First-principles data

compound & case & method & minimum Al-N bond distance at the defect site [Å] & net spin magnetic moment [Bohr magnetons] \\
\hline
AlN (aluminum nitride) & aluminum self-interstitial, q = +3, point group Cs & DFT-r2SCAN & 1.824 & 0 \\